Simulation summary

compound, symmetry, case, functional, result
Ag3 La4 Pd1(110) surface, No. 123, d_slab = 7.9 Å, AM05, density of states within about 0.2 eV of the Fermi level 1.174 states/eV per atom
D019 Co3Pt, No. 194, -, DFT-PBEsol, density of states within about 0.2 eV of the Fermi level 0.686 states/eV per atom; spin polarisation near the Fermi level -49.99 %; largest spin moment on one atom 1.790 μB